DFT results

Calculations on the gas-phase reaction TeH(NEtMe) → TeH + NEtMe with ωB97M(2)//PBE0-D3(BJ) (remark: not checked against measurements; spin-orbit coupling is treated only roughly) yield a bond dissociation enthalpy at 298 K of 174.0 kJ/mol.
With HSE06 ΔSCF on r2SCAN geometries, we obtain for a Zn atom (neighbours O at 2.05, 2.11, 2.12, 2.17 and 2.23 Å; H at 1.82 Å; nearest metal In at 2.89 Å; 1.82 Å from the defect) at interstitial H (charge -1; as H on metal; nearest metals Zn at 1.8 Å, In at 2.0 Å, In at 2.1 Å, Zn at 3.2 Å and In at 3.3 Å) in a-In–Ga–Zn–O with cation ratio In:Ga:Zn = 10:1:1 (remark: not checked against measurements; a learned potential made the glass; usually not the lowest form at this charge; without the cell's charged background, about 0.2 eV higher per unit of positive charge) a core-level Zn 2p binding-energy shift (relative to its element's mean in the defect-free film) of 0.00 eV.
With B2GP-PLYP-D3(BJ)//ωB97X-D3(BJ), we obtain for the gas-phase dissociative ionization e⁻ + Si(NiPr2) → Si + NiPr2⁺ (rearranged) + 2 e⁻ (remark: not checked against measurements) a thermochemical threshold energy at 0 K of 8.94 eV.
Calculations on the Cl–Bi pair (neutral atoms, isolated) (lowest-energy state found, zero impact parameter, as a function of c.m. collision energy) with scalar-relativistic r2SCAN (remark: not checked against measurements; lacks spin-orbit coupling, which matters here) yield a distance of closest approach (at 1 eV) of 1.898 Å, a distance of closest approach (at 3 eV) of 1.823 Å, a distance of closest approach (at 10 eV) of 1.659 Å, a distance of closest approach (at 30 eV) of 1.439 Å and a distance of closest approach (at 100 eV) of 1.144 Å.
With vdW-DF2, we obtain for octafluorocyclobutane adsorbed on bare Ti(0001) (undissociated, 0.84 molecules/nm²) (remark: the same calculation in r2SCAN+rVV10 missed its lab check; at best metastable, as a reacted form is lower in r2SCAN+rVV10) an adsorption energy (negative if bound) of -0.28 eV.
With RPBE + Boltzmann transport, we obtain for Nb3Be2 (#127) (remark: the same calculation in r2SCAN missed its lab check; the mean free path is too short for Boltzmann transport to be reliable) a phonon-limited resistivity at 373 K (along a) of 63.8 μΩ cm, a phonon-limited resistivity at 373 K (along c) of 38.6 μΩ cm and a phonon-limited resistivity at 373 K (averaged over directions) of 52.4 μΩ cm.
Calculations on the wet chemical oxidation of the Si-Sn bond in SiGeSn (cluster model Si(OH)3-SnH3) by HO2⁻ in water (3 more waters included explicitly, 1 mol dm⁻³ etchant, oxidation proceeds stepwise) with ωB97M-V/SMD//B3LYP-D4 (remark: this method missed its lab check; in ωB97M-V/SMD it lies below a neighboring minimum, so is no barrier from that side) yield a Gibbs energy of the second transition state relative to the separated reactants (Sn-O forms, Si-Sn breaks, O-O breaks and H transfer, 25 °C) of -5.5 kJ/mol.
Calculations on La-doped polar orthorhombic ZrO2 (Pca2₁) with La on 6.25% of cation sites and charge-compensating vacancies on 1.56% of O sites (ε_biax = +2%, (111) film, one Zr30La2O63 SQS, monodomain, axes: 1 long, 3 along P (P = 0 in fluorite)) with GGA-PBEsol (remark: not checked against measurements) yield a piezoelectric constant e33 of -1.69 C/m², a piezoelectric constant e31 of -2.65 C/m², a piezoelectric constant e32 of -2.36 C/m², a piezoelectric constant e15 of -0.41 C/m² and a piezoelectric constant e24 of 0.77 C/m².
Calculations on the reaction Al* + 3 F* + CO(g) → Al vacancy + AlF3(CO)(g) at a top Al atom (originally bonded to 5 F) on α-AlF3 (11-20) (surface area of 1.39 nm² per cell) with HSE06-D3(BJ)//r2SCAN+rVV10 (remark: not checked against measurements) yield an overall reaction energy per atom removed of 3.22 eV.
Calculations on the uncharged aqueous species [Cd(C2O4)(H2O)4] (octahedral, singlet, ligand bound by 2 carboxyl O; ligand, in any protonation state: oxalate) with ωB97M-V/SMD//B3LYP-D4 with no outer waters yield a HOMO energy of -9.617 eV, a LUMO energy (may be a diffuse state) of 0.412 eV, a continuum solvation energy of -345.0 kJ/mol and a dipole moment of 26.51 D.
Calculations on Mg on Sn's site in rutile SnO2 (P42/mnm) (charge -2) with r²SCAN yield a Bader charge of O (mean over 6 atoms 2.1 Å from the defect's centre) of -1.32 e, a Bader charge of Sn (mean over 2 atoms 3.1 Å from the defect's centre) of 2.56 e, a Bader charge of O (mean over 4 atoms 3.6 Å from the defect's centre) of -1.29 e and a Bader charge of Sn (mean over 3 atoms 3.7 Å from the defect's centre) of 2.56 e.
With rev-vdW-DF2, we obtain for an adlayer of CH3O on Mo(111) (1.2 nm² cell) (remark: the surface itself rearranges; a forced packing, past saturation) a mean formation energy per adsorbate (14.1 per nm², against CH4(g), H2O(g) and H2(g)) of 0.81 eV.
Calculations on Ba-doped polar orthorhombic HfO2 (Pca2₁) with Ba on 3.12% of cation sites and charge-compensating vacancies on 1.56% of O sites ((001) growth plane, +3% biaxial strain, disorder represented by a single quasi-random Hf31BaO63 supercell) with r2SCAN+rVV10 yield a mean Bader charge of Ba of 1.54 e, a mean Bader charge of Hf of 2.73 e and a mean Bader charge of O of -1.37 e.
Calculations on interstitial Cu at the Σ7 (321)[-111] symmetric tilt grain boundary in diamond-cubic Si (charge state q = 0, one solute per 1.66 nm² of boundary) with HSE (remark: not checked against measurements) yield a segregation energy from an interstitial site in bulk Si (negative if bound) (most stable site) of -0.79 eV.
With a collision-limit estimate on ωB97M(2)//PBE0-D3(BJ), we obtain for the gas-phase reaction Co(tBu-dad)2 → Co(tBu-dad) + tBu-dad (tBu-dad: 1,4-di-tert-butyl-1,4-diazabutadiene) (remark: not checked against measurements; a ground state's spin is unsure) a log10 of an upper bound on the high-pressure rate constant in s⁻¹ (200 °C) of -13.5, a log10 of an upper bound on the high-pressure rate constant in s⁻¹ (300 °C) of -7.4 and a log10 of an upper bound on the high-pressure rate constant in s⁻¹ (400 °C) of -3.1.
With PBEsol ΔSCF on r2SCAN geometries, we obtain for H_i–V_N in sinoite (disilicon dinitride oxide) (charge -2, atom: N with 3 Si at 1.68 to 1.93 Å, 2.5 Å from the defect) (remark: such values missed their lab check) a core-level N 1s binding-energy shift (relative to the perfect crystal) of -2.38 eV.
Calculations on substitutional Ti at an inner S site in a freestanding TiS3 monolayer with r2SCAN+rVV10 (remark: depends on the cell's size; the same atoms are lower as another defect; not checked against measurements) yield a formation energy when neutral (from hcp Ti and α-S) of 1.63 eV, a formation energy when neutral (Ti-rich) of 0.14 eV and a formation energy when neutral (S-rich) of 6.10 eV.
Calculations on the coincidence interface of tetragonal MoSi2(110) with β-Si3N4(0001) (3:1 coincidence cell, rotation angle 29.9°, Si3N4 strained by 3.1% and 2.8%) with r2SCAN+rVV10 (remark: not checked against measurements; an idealized interface; a lower structure may exist) yield a work of cleaving inside the MoSi2, leaving its interfacial layer attached of 4.10 J/m².
With scalar-relativistic PBE0, we obtain for the Y–Lu pair (neutral atoms, isolated) (lowest-energy state found, zero impact parameter, as a function of c.m. collision energy) (remark: not checked against measurements) a distance of closest approach (at 1000 eV) of 0.690 Å and a distance of closest approach (at 3000 eV) of 0.511 Å.
With r2SCAN+rVV10, we obtain for a free-standing (010) slab of polar orthorhombic (Pca21) HfO2 with 4 cation layers (polarization along c, fluorine substituted for oxygen 2:1 on both surfaces, 2 O replaced per surface per 26 Å² cell) (remark: not checked against measurements; it may have no barrier to the lower form; only metastable) a surface energy (mean of both faces, relative to the crystal and free HF and H2O at 0 K) of -0.8 J/m2, an energy relative to the bulk monoclinic (P21/c) phase and free HF and H2O at 0 K of -303.7 meV per cation, an energy change from the bare film (per O replaced by 2 F, taking up HF and giving off H2O, negative if favorable) of -2.597 eV, an energy above the lowest structure found for this film of 195 meV per cation, a magnitude of the difference between its faces' vacuum levels of 2.31 eV and a change in ionisation energy from the bare film (from the bulk band edge, mean of both faces) of 1.09 eV.
With transition-state theory with Eckart tunneling on PW6B95-D3(BJ)//ωB97X-D3(BJ) (ωB97X-V for some structures), we obtain for the gas-phase ligand-exchange reaction RuCl4 + SiH3N(CH3)2 → Ru(N(CH3)2)Cl3 + SiH3Cl (remark: not checked against measurements; a ground state's spin is unsure; overstated, as the saddle lies below the reactants) a log10 of the rate constant in cm³ molecule⁻¹ s⁻¹ (100 °C, high-pressure limit) of -12.0, a log10 of the rate constant in cm³ molecule⁻¹ s⁻¹ (200 °C, high-pressure limit) of -12.8, a log10 of the rate constant in cm³ molecule⁻¹ s⁻¹ (300 °C, high-pressure limit) of -13.3 and a log10 of the rate constant in cm³ molecule⁻¹ s⁻¹ (400 °C, high-pressure limit) of -13.6.
Calculations on the reaction BH3(g) → BH2* + H* (dissociative adsorption) at the two atoms of one dimer (bare Ge and bare Ge) on clean Ge0.875Sn0.125(001)-(2×1), coherently strained to the Ge lattice constant (−1.9%) (A = 2.56 nm² per surface cell) with transition-state theory on HSE06-D3(BJ)//r2SCAN+rVV10 (remark: r2SCAN+rVV10 missed its lab check on barriers; one random arrangement of the alloy) yield a log10 of the rate constant of crossing the barrier in s⁻¹ (from the adsorbed state, 300 °C) of 12.0, a log10 of the rate constant of crossing the barrier in s⁻¹ (from the adsorbed state, 400 °C) of 12.2 and a log10 of the rate constant of crossing the barrier in s⁻¹ (from the adsorbed state, 500 °C) of 12.3.
Calculations on fluorine incorporated in place of oxygen in an amorphous oxide of In, Ga and Zn in the atomic ratio 2:1:2 (O site with d(O–Ga) = 1.90 Å and d(O–Zn) = 2.05, 2.05, 2.05 Å in the defect-free cell, ε_F at CBM, μ = ½E(F2) and ½E(O2)) with HSE06 (relaxed in HSE06) (remark: a learned potential made the glass; not checked against measurements; one site in one model) yield a formation energy (charge +1) of -1.01 eV.
Calculations on Si_i in arsenic triselenide (#12) (optimal growth conditions for doping, Si at -1.1 eV on a chemical-potential scale where the pure element is 0) with r2SCAN+rVV10 with HSE06 band edges (remark: a lower state may be missing; not checked against measurements) yield a formation energy with Fermi level at valence band top (charge +4) of 0.38 eV, a formation energy with Fermi level at valence band top (charge +3) of 0.85 eV, a formation energy with Fermi level at valence band top (charge +2) of 0.46 eV, a formation energy with Fermi level at valence band top (charge +1) of 1.24 eV, a formation energy with Fermi level at valence band top (charge 0) of 2.04 eV and a formation energy with Fermi level in mid gap of 1.52 eV.